PBEsol predicts that La2CrGa6 (Fm-3m) (remark: not the ground state; doubtful) has a density of states within about 0.2 eV of the Fermi energy of 0.524 states/eV per atom.

HSE06 predicts that the (100) TaSiP surface (P4/nmm) (thickness t = 10.2 Å) has a density of states within about 0.2 eV of the Fermi energy of 0.170 states/eV per atom.

PBEsol predicts that the (100) HfCo2Ga5 surface (I4/mmm) (thickness t = 9.8 Å) has a density of states within about 0.2 eV of the Fermi energy of 0.651 states/eV per atom, a spin polarization near the Fermi level of -6.72 % and a maximum site-projected spin moment of 0.294 μB.

r2SCAN predicts that the (111) δ-Cr surface (thickness t = 6.8 Å) has a density of states within about 0.2 eV of the Fermi energy of 1.035 states/eV per atom.

r2SCAN gives the (010) surface of VAu (P21/m) (5.5 Å film) a density of states within about 0.2 eV of the Fermi energy of 0.733 states/eV per atom.

PBEsol gives a (110) film of PtPdTe4 (about 12 Å thick (on the ordered crystal's own axes), with S for the outermost Te) a density of states within about 0.2 eV of the Fermi energy of 0.459 states/eV per atom.

OFR2 predicts that YSc2Pd3 (P4/mmm) has a density of states within about 0.2 eV of the Fermi energy of 0.627 states/eV per atom.

HSE06 gives Fe4Co3 (R-3m) a density of states within about 0.2 eV of the Fermi energy of 0.261 states/eV per atom, a spin polarization near the Fermi level of -18.28 % and a maximum site-projected spin moment of 3.218 μB.

PBEsol gives the (001) RuNi4 surface (Immm) (thickness t = 6.2 Å) a density of states within about 0.2 eV of the Fermi energy of 1.258 states/eV per atom.

r²SCAN+SOC predicts that the (100) Pd4AuIn surface (C2/m) (thickness t = 12.6 Å) has a density of states within about 0.2 eV of the Fermi energy of 0.462 states/eV per atom.

r2SCAN predicts that a (001) film of CeSbTe (about 9 Å thick) has a density of states within about 0.2 eV of the Fermi energy of 1.680 states/eV per atom, a spin polarization near the Fermi level of 90.32 % and a maximum site-projected spin moment of 0.920 μB.

PBEsol gives the (001) delta-PtBi2 surface (thickness t = 10.4 Å) (remark: doubtful) a density of states within about 0.2 eV of the Fermi energy of 0.500 states/eV per atom.

PBEsol gives the (100) MnFe7 surface (I4/mmm) (thickness t = 7.9 Å) a density of states within about 0.2 eV of the Fermi energy of 1.170 states/eV per atom, a spin polarization near the Fermi level of 19.33 % and a maximum site-projected spin moment of 2.466 μB.

HSEsol predicts that the (110) Sc2Pd2Ge3 surface (Cmcm) (thickness t = 7.8 Å) has a density of states within about 0.2 eV of the Fermi energy of 0.430 states/eV per atom.

r2SCAN gives a (001)-oriented slab of ZrTi3Nb3 (~15 Å thick, indexed on the ordered crystal's axes, outermost Zr replaced by Hf) a density of states within about 0.2 eV of the Fermi energy of 1.401 states/eV per atom.

HSE06 predicts that the (001) Pd2AuCu2 surface (C2/m) (thickness t = 8.6 Å) has a density of states within about 0.2 eV of the Fermi energy of 0.255 states/eV per atom.